Computed values

HSE06 on r2SCAN geometries predicts that an O atom (bonded to 1 In and 2 Ga; 3.27 Å from the defect) at an O vacancy holding one H (charge -1; as H on metal; the missing O was bonded to 3 In and 1 Ga; nearest metals Ga at 1.4 Å, In at 2.0 Å, In at 2.5 Å, In at 3.6 Å and Ga at 3.9 Å) in amorphous indium gallium zinc oxide with an atomic ratio of In:Ga:Zn = 3:1:1 (remark: such values missed their lab check; a learned potential made the glass; metals trap two of the electrons, and in HSE06 such forms are almost never as stable as charge +1) has a quadrupole coupling C_Q of ¹⁷O of 6.32 MHz.
r2SCAN with semicore states predicts that an O atom (bonded to 1 In, 1 Ga and 1 Zn at 1.85 to 2.05 Å) in InGaZnO$_4$ (amorphous, low density, 4.75 g/cm³) (quenched sample no. 6, free of defects) (remark: such values missed their lab check; a learned potential made the glass) has a quadrupole coupling C_Q of ¹⁷O of 5.08 MHz.
RPBE ΔSCF on r2SCAN+rVV10 geometries gives a surface Mo atom (bonded to 2 H and 10 Mo, and to Si of the adsorbate; 0.1 Å above the adsorbate-free surface's top heavy atom; one of 2 alike) beside reacted SiH4 (split into SiH (on Mo) and 3 × H (on Mo)) on bare Mo(110) (coverage 0.89 per nm²) (remark: its lab check passed, but had no case like this; other products may be lower) a core-level Mo 3d5/2 binding energy (from the Fermi level, calibrated to one measured line) of 227.83 eV and a core-level Mo 3d5/2 binding-energy shift (relative to the substrate's own line) of -0.07 eV.
GGA-PBEsol gives the band of the bend of GeH bonded to Ge and Si (the higher in wavenumber of 2 such; one mode per cell) at the reacting site after the step GeH3* → GeH* + H2(g) (at the two atoms of one dimer (Ge-GeH3 and Ge-H)) on Si(001)-2×1 with adsorbed H on all spectator sites (in-plane cell area of 2.4 nm²) (remark: not checked against measurements; the product may have lower forms) an infrared intensity (per cell, field normal to the surface) of 0.5 km/mol.
LAK on r2SCAN geometries predicts that an In atom (bonded to 5 O; to 6 O without the defect; 2.31 Å from the defect) at an O vacancy (charge +2; the missing O was bonded to 2 In, 1 Ga and 1 Zn; nearest metals Zn at 1.9 Å, In at 2.3 Å, In at 2.5 Å, Ga at 2.5 Å and Ga at 3.6 Å) in amorphous In-Ga-Zn oxide (In:Ga:Zn = 10:1:1) (remark: such values missed their lab check, which had only other elements; a learned potential made the glass) has a quadrupole coupling C_Q of ¹¹⁵In of 314 MHz.
optB88-vdW//r2SCAN+rVV10 gives HfCl4 adsorbed on native cobalt oxide, modelled as wurtzite CoO(0001) with 5.7 bridging OH/nm² (A = 1.40 nm² per cell) (remark: not checked against measurements; includes a rearrangement of the surface; this method nearly closes the oxide's gap) a molecular adsorption energy (negative if bound) of -2.90 eV.
HSE06 at r2SCAN's lattice gives a nearest-neighbor Hf$_{Si}$–C$_{Si}$ pair in beta-Si$_3$N$_4$ (space group P6$_3$/m, no. 176) (charge +1, C1 symmetry, local vibrational mode: the 3rd highest of 3, in a phonon gap) (remark: its lab check passed, but had no case like this; may lie within the host's longitudinal optical band) a harmonic wavenumber of 765 cm-1.
transition-state theory on rev-vdW-DF2//r2SCAN+rVV10 predicts that H2O adsorbed on a full inhibitor layer of hexamethyldisilazane (bound by SiMe3(NHSiMe3) → Si2C6H18N* + ½ H2; 2.0 per nm²) on bare W(110) surface (surface cell area 1.48 nm², p = 10 Pa) (remark: r2SCAN+rVV10 missed its lab check on layers' densities and losses; includes a rearrangement of the surface; some of the layer's molecules broke further as it was packed) has a log10 of the equilibrium fractional coverage by the intact molecule, ignoring reactions (250 °C) of -7.4.
rev-vdW-DF2//r2SCAN+rVV10 gives Mo(C6H6)2 adsorbed on α-cristobalite SiO2(101) with 4.9 single silanols per nm² (coverage 0.61 per nm², intact) (remark: the same calculation in r2SCAN+rVV10 missed its lab check) an adsorption energy (negative if bound) of -0.71 eV.
transition-state theory on rev-vdW-DF2//r2SCAN+rVV10 predicts that the reaction RuCp2 → C10H9Ru* + H* (by C-H scission, on the surface's metal atoms; RuCp2 = bis(cyclopentadienyl)ruthenium) on bare TiN(100) surface (surface cell area 1.16 nm², p = 10 Pa) (remark: this method missed its lab check on sticking probabilities; a structure isn't fully relaxed) has a log10 of the reverse rate constant in s⁻¹ (250 °C) of 12.3.
PBE0-D3(BJ)/SMD//B3LYP-D4 predicts that the aqueous cleavage of the Si-O bond of Si(CH2SiH3)(OH)2-OSiH3 (a cluster model of a low-k film or a silane's monolayer) by HF with H3O⁺ (microsolvated by 3 additional H2O, c(preassociated etchant) = 1 mol/L, associative path) (remark: this method missed its lab check; in ωB97M-V/SMD it lies below a neighboring minimum, so is no barrier from that side) has a Gibbs energy of the second transition state relative to the separated reactants (H transfer, 25 °C) of 33.2 kJ/mol, a Gibbs energy of the fourth transition state relative to the separated reactants (H transfer, 25 °C) of 47.3 kJ/mol and a Gibbs energy of the fifth transition state relative to the separated reactants (Si-O breaks, 25 °C) of 49.4 kJ/mol.
r²SCAN predicts that a nearest-neighbor H$_{i}$–Al$_{Ga}$ pair in wurtzite GaN (charge -1, Cs symmetry, atom: the defect's H, with 1 Al and 2 Ga as neighbours) has an on-site force constant (stiffest axis, with all other atoms held) of 8.73 eV/Å², an on-site force constant (middle axis, with all other atoms held) of 7.91 eV/Å², an on-site force constant (softest axis, with all other atoms held) of 5.87 eV/Å² and a harmonic zero-point energy with H less that with D of 76 meV.
PBE0-D3(BJ)/SMD//B3LYP-D4 with no outer waters and a literature proton hydration energy predicts that the aqueous equilibrium [RuF(H2O)5]²⁺ ⇌ [RuF(OH)(H2O)4]⁺ + H⁺ (remark: the same calculation in ωB97M-V/SMD missed its lab check; the method's mean absolute error on like measurements is 4.1 log units) has a pKa at 25 °C of -0.9.
ωB97X-D3(BJ) predicts that gaseous ReCl3⁺ (quartet, cation of: rhenium trichloride) has a zero-point energy of 0.110 eV.
harmonic transition-state theory on rev-vdW-DF2 gives the ligand-dissociation step Co(cyclo[C(CHCH$_3$)CHCHCHCH])* ⟶ Co* + cyclo[C(CHCH$_3$)CHCHCHCH]* at the Co(0001) surface (remark: this method missed its lab check on barriers) a log10 of the forward rate constant in s⁻¹ (200 °C) of 10.2, a log10 of the forward rate constant in s⁻¹ (300 °C) of 10.6, a log10 of the forward rate constant in s⁻¹ (400 °C) of 10.9 and a log10 of the backward rate constant in s⁻¹ (300 °C, per site at unit coverages) of 9.8.
HSE predicts that Sb on Si's site next to interstitial H in zinc-blende SiGe (space group F-43m) (an ordered alloy, net spin 0 μB at charge +2 and 1 μB at charge +1, in a metastable form at charge +1) (remark: one charge is never the lowest (negative U); the pair isn't bound at some charges; such barriers missed their lab check, and real ones can be far lower) has a Marcus capture barrier (electron capture at charge +2) of 0.74 eV, a classical capture barrier from the configuration-coordinate curves (hole capture at charge +1) of 1.14 eV and a Marcus capture barrier (hole capture at charge +1) of 0.86 eV.
r²SCAN gives Si segregated at the Σ7 (321)[$\bar{1}$11] symmetric tilt grain boundary in fcc Rh (lowest-energy site, one solute atom per 0.81 nm²) a shortest Si-Rh distance from the solute of 2.36 Å, a Bader charge of the Si solute of 0.92 e and a Voronoi volume of the Si solute of 12.8 Å³.
r2SCAN+rVV10 predicts that the reaction Sn* + 4 F* + NH3(g) → Sn vacancy + SnF4(NH3)(g) at a top Sn atom (originally bonded to 6 F) on SnF$_4$(001) slab (surface area of 1.65 nm² per cell) (remark: not checked against measurements) has an overall reaction energy per atom removed of 3.19 eV.
binary-encounter-Bethe (BEB) theory on Hartree-Fock orbitals with an ωB97M-V threshold gives gaseous FeCpEt(CO) (name: carbonyl(cyclopentadienyl)(ethyl)iron) (remark: not checked against measurements; Hartree-Fock's electronic state may differ from DFT's; a ground state's spin is unsure) a peak total electron-impact ionization cross section of 21.6 Å² and an electron energy at the peak of the ionization cross section of 83 eV.
r2SCAN + T-matrix and Boltzmann transport predicts that the point defect Sb$_{Be}$ in α-BeO (charge state +1, free-carrier scattering neglected, defect concentration 1 × 10²⁰ cm⁻³) (remark: this method missed its lab check on dopants that give free carriers; the defect's scattering is probably a little low) has a mean phonon-defect scattering rate from the force-constant change alone (3 THz) of 940 ns⁻¹, a mean phonon-defect scattering rate from the force-constant change alone (4 THz) of 190 ns⁻¹, a mean phonon-defect scattering rate from the force-constant change alone (6 THz) of 190 ns⁻¹, a mean phonon-defect scattering rate from the force-constant change alone (8 THz) of 110 ns⁻¹, a mean phonon-defect scattering rate from the force-constant change alone (12 THz) of 130 ns⁻¹ and a mean phonon-defect scattering rate from the force-constant change alone (16 THz) of 160 ns⁻¹.
ωB97M-V/C-PCM//B3LYP-D4 gives the aqueous cleavage of the Si-Si bond of SiH3-SiH3 (a cluster model of silicon) by HF with acetic acid (explicit solvation by 3 extra waters, 1 molar etchant in preassociated form, direct channel, not via an adduct) (remark: this method missed its lab check) a Gibbs energy barrier at 25 °C (largest rise from the reactants or any minimum reached first) of 109.4 kJ/mol and a log10 of the Eyring rate per bond in s⁻¹ (25 °C, 1 mol/L of preassociated etchant) of -6.4.
GGA-PBEsol predicts that random substitution of calcium by aluminum in Al$_2$Ca (space group Fd$\bar{3}$m, no. 227) (concentration 18% on the calcium sublattice, 5.9 per 100 sites overall) has a density of states at the Fermi level of 0.45 states/(eV atom).
one-shot HSE06 on r2SCAN+rVV10 orbitals and geometries gives a free-standing (011) film of 5 cation layers cut from antipolar orthorhombic (Pbca) HfO2 (indexed on a 10.0 × 5.2 × 5.0 Å cell, bare) (remark: not checked against measurements; it may have no barrier to the lower form; only metastable) a surface energy (mean of both faces) of 1.8 J/m² and an energy relative to the bulk monoclinic (P21/c) phase of 868.1 meV per cation.
HSE predicts that an O vacancy near the interface of amorphous Al$_2$O$_3$ on bixbyite In$_2$O$_3$(001) (depth into In$_2$O$_3$ (bixbyite) from interface 1: 4.7 Å) (remark: one site in one model; one charge is only metastable; this method missed its lab check) has a transition level above valence band of bixbyite In2O3 (+1/0) of 2.71 eV.
r²SCAN gives Cu_Si substitutional defect at the coincidence-site interface of tetragonal-phase MoSi$_2$(110) and Ti-terminated TiN(111) (area per solute 0.71 nm², supercell with 4:9 surface cells, rotation angle 0.1°, in-plane strains in TiN of 0.9% and 0.6%) (remark: not checked against measurements; an idealized interface, with no sites tried inside the TiN; the conductor would break within itself first) a free-surface segregation energy from a substitutional site in bulk MoSi2 (negative if bound) (solute on the TiN fracture surface) of -0.31 eV.
r²SCAN predicts that oxygen vacancy in amorphous In–Ga–Zn–O (In:Ga:Zn = 3:2:1) (remark: a learned potential made the glass; not checked against measurements; the RPA puts such levels lower in energy) has a standard deviation over samples of the transition level (+2/0, between each charge's most stable site) of 0.19 eV.
rev-vdW-DF2//r2SCAN+rVV10 gives SiF$_2$ on fluorinated α-Al$_2$O$_3$(0001) with 15.3 bridging F/nm² (coverage 0.73 × 10¹⁴ cm⁻², molecular state) (remark: not checked against measurements) an adsorption energy (negative if bound) of -0.18 eV.
r2SCAN+rVV10 predicts that the MgO(100)-supported Ag_2 cluster (bare support) (lowest-energy structure lying parallel to the surface) has a shortest Ag-Ag distance within the cluster of 2.57 Å, a shortest distance to a surface O atom of 2.60 Å, a net Bader charge on the cluster of -0.14 e, a net Hirshfeld spin moment on the cluster of 0.0 μB and an adhesion energy against the free cluster frozen in this shape (positive if bound) of 1.04 eV.
LAK on r2SCAN geometries gives an O atom (bonded to 2 Ga and 2 Zn at 1.87 to 2.42 Å) in amorphous indium gallium zinc oxide with an atomic ratio of In:Ga:Zn = 1:3:2 (quenched sample no. 5, free of defects) (remark: such values missed their lab check; a learned potential made the glass) a quadrupole coupling C_Q of ¹⁷O of 3.08 MHz.
HSE06 on r2SCAN+rVV10 geometries predicts that polar Pca2₁ ZrO$_2$ containing Y on 6.25% of cation sites together with compensating O-site vacancies on 1.56% of O sites ((111) film, equibiaxial strain -3%, one SQS realization (Zr$_{30}$Y$_2$O$_{63}$), lowest unconstrained path found for polarization switching in 32 f.u.) (remark: not checked against measurements; the path passes a structure below both polar states) has a switching barrier of 13.5 meV per formula unit.
ωB97M-V/SMD//B3LYP-D4 gives the aqueous cleavage of the Si-Si bond of SiH(GeH3)2-SiH3 (a cluster model of SiGe) by HF2⁻ (3 further explicit waters, etchant at 1 mol/L, associative path) (remark: this method missed its lab check) an electronic energy of the reactant complex relative to the separated reactants of -25.1 kJ/mol, an electronic energy of the first transition state relative to the separated reactants (Si-F forms and 2 H transfers) of 16.0 kJ/mol, an electronic energy of the first intermediate relative to the separated reactants (adduct) of 1.0 kJ/mol, an electronic energy of the second intermediate relative to the separated reactants (with the bond broken and a new group on the center) of 54.3 kJ/mol, an electronic energy of the third transition state relative to the separated reactants (2 H transfers) of 67.9 kJ/mol and an electronic energy of the product complex relative to the separated reactants of -108.7 kJ/mol.
transition-state theory on ωB97M-V//r2SCAN+rVV10 predicts that the reaction Hacac → acac* + H* (by O-H scission; Hacac = acetylacetone (enol)) on m-ZrO$_2$($\bar{1}$11) hydroxylated with 4.5 bridging OH nm⁻² (surface cell area 1.33 nm², p = 10 Pa) (remark: r2SCAN+rVV10 missed its lab check on sticking probabilities; a lower path may exist; the product can fall back, so it assumes a further step that takes 1 s) has a log10 of the net rate per site in s⁻¹, ignoring competing reactions (150 °C) of 4.4, a log10 of the net rate per site in s⁻¹, ignoring competing reactions (250 °C) of 2.8, a log10 of the net rate per site in s⁻¹, ignoring competing reactions (350 °C) of 0.1 and a log10 of the net rate per site in s⁻¹, ignoring competing reactions (450 °C) of -1.9.